hybrid DFT (HSE06) gives a regular O atom (as a self-trapping site) near the interface of SiO2 on the polar faces of 4H-SiC (model 3) (1.0 Å inside the amorphous SiO$_{2}$ layer from interface 1, which it forms with the Si face ((0001)) of 4H-SiC, at a site with 2 bonds to Si) (remark: one site in one model; shallow levels aren't counted) a charge state stable throughout the bandgap of 4H-SiC of 0.00 e.